* amorphous Zn67Ge25Ga8 oxide: r2SCAN+rVV10 (remark: a learned potential made the glass) specific heat capacity in the harmonic approximation at 100 K 0.234 J/(g K), specific heat capacity in the harmonic approximation at 150 K 0.330 J/(g K), specific heat capacity in the harmonic approximation at 200 K 0.402 J/(g K), specific heat capacity in the harmonic approximation at 250 K 0.456 J/(g K), specific heat capacity in the harmonic approximation at 300 K 0.497 J/(g K), specific heat capacity in the harmonic approximation at 400 K 0.549 J/(g K)
* amorphous Si0.52Al0.48OxNy (N/(N+O) = 0.2): r2SCAN+rVV10 (remark: a learned potential made the glass) specific heat capacity in the harmonic approximation at 100 K 0.225 J/(g K), specific heat capacity in the harmonic approximation at 150 K 0.387 J/(g K), specific heat capacity in the harmonic approximation at 200 K 0.529 J/(g K), specific heat capacity in the harmonic approximation at 250 K 0.649 J/(g K), specific heat capacity in the harmonic approximation at 300 K 0.748 J/(g K), specific heat capacity in the harmonic approximation at 400 K 0.893 J/(g K)
* amorphous Fe50B26Co24: r²SCAN (remark: a learned potential made the glass) specific heat capacity in the harmonic approximation at 500 K 0.518 J/(g K), specific heat capacity in the harmonic approximation at 600 K 0.529 J/(g K)
* amorphous Sn61Ga18In12Zn9 oxide: r2SCAN+rVV10 (remark: a learned potential made the glass) specific heat capacity in the harmonic approximation at 500 K 0.463 J/(g K), specific heat capacity in the harmonic approximation at 600 K 0.478 J/(g K)
* amorphous Ge22Sb20Te33Se25: r2SCAN+rVV10 (remark: a learned potential made the glass) specific heat capacity in the harmonic approximation at 500 K 0.241 J/(g K), specific heat capacity in the harmonic approximation at 600 K 0.242 J/(g K)
* amorphous Co61Ni29Ta10: r²SCAN (remark: a learned potential made the glass; some cells are partly ordered) specific heat capacity in the harmonic approximation at 100 K 0.200 J/(g K), specific heat capacity in the harmonic approximation at 150 K 0.265 J/(g K), specific heat capacity in the harmonic approximation at 200 K 0.297 J/(g K), specific heat capacity in the harmonic approximation at 250 K 0.314 J/(g K), specific heat capacity in the harmonic approximation at 300 K 0.325 J/(g K), specific heat capacity in the harmonic approximation at 400 K 0.335 J/(g K)
* amorphous Si0.49C0.4H0.11 (density 2.428 g/cm³): r2SCAN+rVV10 (remark: a learned potential made the glass) specific heat capacity in the harmonic approximation at 500 K 1.05 J/(g K), specific heat capacity in the harmonic approximation at 600 K 1.12 J/(g K)
* amorphous Hf0.61La0.39OxNy (N/(N+O) = 0.39): r2SCAN+rVV10 (remark: a learned potential made the glass) specific heat capacity in the harmonic approximation at 100 K 0.129 J/(g K), specific heat capacity in the harmonic approximation at 150 K 0.181 J/(g K), specific heat capacity in the harmonic approximation at 200 K 0.220 J/(g K), specific heat capacity in the harmonic approximation at 250 K 0.248 J/(g K), specific heat capacity in the harmonic approximation at 300 K 0.268 J/(g K), specific heat capacity in the harmonic approximation at 400 K 0.293 J/(g K)
* amorphous Zn0.74In0.13W0.13O1.325: r2SCAN+rVV10 (remark: a learned potential made the glass) specific heat capacity in the harmonic approximation at 500 K 0.485 J/(g K), specific heat capacity in the harmonic approximation at 600 K 0.499 J/(g K)
* amorphous Al0.5Si0.2Hf0.18La0.12O1.69: r2SCAN+rVV10 (remark: a learned potential made the glass) specific heat capacity in the harmonic approximation at 100 K 0.171 J/(g K), specific heat capacity in the harmonic approximation at 150 K 0.270 J/(g K), specific heat capacity in the harmonic approximation at 200 K 0.355 J/(g K), specific heat capacity in the harmonic approximation at 250 K 0.422 J/(g K), specific heat capacity in the harmonic approximation at 300 K 0.476 J/(g K), specific heat capacity in the harmonic approximation at 400 K 0.550 J/(g K)
* amorphous Nb0.37La0.36Hf0.27O2.005: r2SCAN+rVV10 (remark: a learned potential made the glass) specific heat capacity in the harmonic approximation at 100 K 0.159 J/(g K), specific heat capacity in the harmonic approximation at 150 K 0.231 J/(g K), specific heat capacity in the harmonic approximation at 200 K 0.285 J/(g K), specific heat capacity in the harmonic approximation at 250 K 0.324 J/(g K), specific heat capacity in the harmonic approximation at 300 K 0.353 J/(g K), specific heat capacity in the harmonic approximation at 400 K 0.389 J/(g K)
* amorphous Se76Si24: r2SCAN+rVV10 (remark: a learned potential made the glass) specific heat capacity in the harmonic approximation at 500 K 0.359 J/(g K), specific heat capacity in the harmonic approximation at 600 K 0.364 J/(g K)
* amorphous Ge13Se50Te37: r2SCAN+rVV10 (remark: a learned potential made the glass) specific heat capacity in the harmonic approximation at 100 K 0.195 J/(g K), specific heat capacity in the harmonic approximation at 150 K 0.224 J/(g K), specific heat capacity in the harmonic approximation at 200 K 0.238 J/(g K), specific heat capacity in the harmonic approximation at 250 K 0.245 J/(g K), specific heat capacity in the harmonic approximation at 300 K 0.249 J/(g K), specific heat capacity in the harmonic approximation at 400 K 0.253 J/(g K)
* amorphous B10Co81Mo9: r²SCAN (remark: a learned potential made the glass) specific heat capacity in the harmonic approximation at 100 K 0.221 J/(g K), specific heat capacity in the harmonic approximation at 150 K 0.302 J/(g K), specific heat capacity in the harmonic approximation at 200 K 0.347 J/(g K), specific heat capacity in the harmonic approximation at 250 K 0.373 J/(g K), specific heat capacity in the harmonic approximation at 300 K 0.389 J/(g K), specific heat capacity in the harmonic approximation at 400 K 0.407 J/(g K)
* amorphous Si0.61Al0.39OxNy (N/(N+O) = 0.26): r2SCAN+rVV10 (remark: a learned potential made the glass) specific heat capacity in the harmonic approximation at 500 K 0.983 J/(g K), specific heat capacity in the harmonic approximation at 600 K 1.05 J/(g K)
* amorphous In0.56Zn0.28Al0.16O1.36: r2SCAN+rVV10 (remark: a learned potential made the glass) specific heat capacity in the harmonic approximation at 500 K 0.488 J/(g K), specific heat capacity in the harmonic approximation at 600 K 0.503 J/(g K)